Computed values

We ran r²SCAN on AgZnGaS3 (space group I-42d) and found that its density is 4.51 g/cm3, its E_hull (compound itself excluded from the hull) is 17 meV atom⁻¹ and its cohesive energy (E_coh) is 3.39 eV per atom.
We ran r2SCAN+rVV10 on chalcopyrite BeP2Sn and found that its density is 4.00 g/cm3, its E_hull (compound itself excluded from the hull) is 0 meV atom⁻¹ and its cohesive energy (E_coh) is 3.91 eV per atom.
When Ba2OTe (space group P4/nmm) is calculated with r²SCAN, the density is 5.37 g/cm3, the E_hull (compound itself excluded from the hull) is -46 meV atom⁻¹ and the cohesive energy (E_coh) is 4.78 eV per atom.
We ran r²SCAN on BaGe5 (space group Imma) and found that its density is 5.81 g/cm3, its E_hull (compound itself excluded from the hull) is 126 meV atom⁻¹, its cohesive energy (E_coh) is 3.76 eV per atom and its total DOS at the Fermi energy is 0.23 per eV per atom.
We ran r²SCAN on OZn (space group F-43m) and found that its density is 5.73 g/cm3, its E_hull (compound itself excluded from the hull) is 9 meV atom⁻¹ and its cohesive energy (E_coh) is 3.78 eV per atom. In experiments on OZn (P63mc), the cohesive energy is 728.18 kJ/mol (atomisation enthalpy at 298 K). In experiments on OZn (zincite, P63mc), the density is 5.61 g/cm³.
We ran r2SCAN+rVV10 on β-Ge3N4 and found that its density is 5.30 g/cm3, its E_hull (compound itself excluded from the hull) is -199 meV atom⁻¹ and its cohesive energy (E_coh) is 4.71 eV per atom. When Ge3N4 (rhombohedral, R-3) is measured, the density is 5.25 g/cm³ (pycnometry).
When Fe2MoAl (space group Fm-3m) is calculated with r²SCAN, the density is 7.52 g/cm3, the E_hull (compound itself excluded from the hull) is 99 meV atom⁻¹, the cohesive energy (E_coh) is 4.75 eV per atom and the total DOS at the Fermi energy is 0.54 per eV per atom.
When YSc2N3 (space group Immm) is calculated with r²SCAN, the density is 4.89 g/cm3 and the cohesive energy (E_coh) is 6.47 eV per atom.
When Cs2O5Ti2 (space group C2/m) is calculated with r²SCAN, the density is 4.54 g/cm3, the E_hull (compound itself excluded from the hull) is -16 meV atom⁻¹ and the cohesive energy (E_coh) is 5.67 eV per atom.
We ran r²SCAN on MnSn2 (space group I4/mcm) and found that its density is 7.65 g/cm3, its E_hull (compound itself excluded from the hull) is 48 meV atom⁻¹, its cohesive energy (E_coh) is 3.21 eV per atom and its total DOS at the Fermi energy is 0.36 per eV per atom.
We ran optB86b-vdW on CrB-type BMo and found that its density is 8.58 g/cm3, its E_hull (compound itself excluded from the hull) is 10 meV atom⁻¹ and its total DOS at the Fermi energy is 0.47 per eV per atom. Experiment gives it a density of 8.4 g/cm³ (β).
When Ni6Si4Tm (space group P-6m2) is calculated with r²SCAN, the density is 7.78 g/cm3, the E_hull (compound itself excluded from the hull) is -4 meV atom⁻¹ and the total DOS at the Fermi energy is 0.48 per eV per atom.
When C2Nb2Ti (space group R-3m) is calculated with PBEsol, the density is 6.99 g/cm3, the E_hull (compound itself excluded from the hull) is -5 meV atom⁻¹ and the total DOS at the Fermi energy is 0.26 per eV per atom.
When TiWNi6 (space group Pmm2) is calculated with r²SCAN, the density is 10.55 g/cm3, the E_hull (compound itself excluded from the hull) is 14 meV atom⁻¹, the cohesive energy (E_coh) is 5.31 eV per atom and the total DOS at the Fermi energy is 0.71 per eV per atom.
We ran r²SCAN on Al2BaZn3 (space group P6/mmm) and found that its density is 5.26 g/cm3, its E_hull (compound itself excluded from the hull) is 112 meV atom⁻¹, its cohesive energy (E_coh) is 2.43 eV per atom and its total DOS at the Fermi energy is 0.30 per eV per atom.
We ran vdW-DF3-opt2 on Se5Zr (space group Cmcm) and found that its density is 5.19 g/cm3, its E_hull (compound itself excluded from the hull) is 21 meV atom⁻¹ and its total DOS at the Fermi energy is 0.01 per eV per atom.
When Pb3As2 (space group R-3m) is calculated with r2SCAN+rVV10, the density is 8.94 g/cm3, the E_hull (compound itself excluded from the hull) is -20 meV atom⁻¹, the cohesive energy (E_coh) is 3.19 eV per atom and the total DOS at the Fermi energy is 0.17 per eV per atom.
We ran r²SCAN on MgSc2S3 (space group P-3m1) and found that its density is 3.28 g/cm3, its E_hull (compound itself excluded from the hull) is 23 meV atom⁻¹, its cohesive energy (E_coh) is 5.06 eV per atom and its total DOS at the Fermi energy is 0.35 per eV per atom.
We ran r2SCAN+rVV10 on RbPbAsO4 (space group P21/m) and found that its density is 5.78 g/cm3, its E_hull (compound itself excluded from the hull) is 6 meV atom⁻¹ and its cohesive energy (E_coh) is 4.28 eV per atom.
We ran r2SCAN+rVV10 on Mg2N3Ta (space group Cmc21) and found that its density is 5.75 g/cm3, its E_hull (compound itself excluded from the hull) is 81 meV atom⁻¹ and its cohesive energy (E_coh) is 5.69 eV per atom.
We ran r2SCAN+U on gamma-Ca2O4Si (space group Pnma) and found that its density is 2.98 g/cm3 and its E_hull (compound itself excluded from the hull) is -24 meV atom⁻¹. In the lab, Ca2O4Si (Pnma) shows a density of 2.97 g/cm³ (γ (olivine structure), 293 K).
We ran r²SCAN on CaRh (space group Cmcm) and found that its density is 5.79 g/cm3, its E_hull (compound itself excluded from the hull) is 45 meV atom⁻¹, its cohesive energy (E_coh) is 4.11 eV per atom and its total DOS at the Fermi energy is 0.47 per eV per atom.
When C11b CuHf2 is calculated with r²SCAN, the density is 12.56 g/cm3, the cohesive energy (E_coh) is 5.69 eV per atom and the total DOS at the Fermi energy is 0.473 per eV per atom.
We ran r²SCAN on HgP (space group Pa-3) and found that its density is 8.52 g/cm3, its E_hull (compound itself excluded from the hull) is 83 meV atom⁻¹ and its cohesive energy (E_coh) is 1.85 eV per atom.
We ran r²SCAN on CdEr4S2 (space group Cmcm) and found that its density is 8.41 g/cm3, its E_hull (compound itself excluded from the hull) is 0 meV atom⁻¹ and its total DOS at the Fermi energy is 0.61 per eV per atom.
When Sn6S5 (space group C2/m) is calculated with r2SCAN+rVV10, the density is 5.40 g/cm3, the E_hull (compound itself excluded from the hull) is 152 meV atom⁻¹, the cohesive energy (E_coh) is 3.61 eV per atom and the total DOS at the Fermi energy is 0.22 per eV per atom.
We ran r²SCAN on FeGa2Hf6 (space group P-62m) and found that its density is 12.19 g/cm3, its E_hull (compound itself excluded from the hull) is 33 meV atom⁻¹, its cohesive energy (E_coh) is 5.71 eV per atom and its total DOS at the Fermi energy is 1.00 per eV per atom.
We ran r2SCAN+U on CaMnO6SrTi (space group Pma2) and found that its density is 4.86 g/cm3 and its E_hull (compound itself excluded from the hull) is 30 meV atom⁻¹.
We ran r²SCAN on CN3Ti4 (space group Pm-3m) and found that its density is 5.30 g/cm3, its E_hull (compound itself excluded from the hull) is 5 meV atom⁻¹, its cohesive energy (E_coh) is 6.82 eV per atom and its total DOS at the Fermi energy is 0.36 per eV per atom.
When Cu3NiO(PO4)2 (space group P21/c) is calculated with r2SCAN+U, the density is 4.75 g/cm3 and the E_hull (compound itself excluded from the hull) is -1 meV atom⁻¹.
We ran r²SCAN on O5SiV2 (space group P-1) and found that its density is 4.21 g/cm3, its E_hull (compound itself excluded from the hull) is 19 meV atom⁻¹ and its cohesive energy (E_coh) is 6.30 eV per atom.
When Ir2O12Y5 (space group C2/m) is calculated with r²SCAN, the density is 6.74 g/cm3, the E_hull (compound itself excluded from the hull) is 9 meV atom⁻¹ and the cohesive energy (E_coh) is 6.50 eV per atom.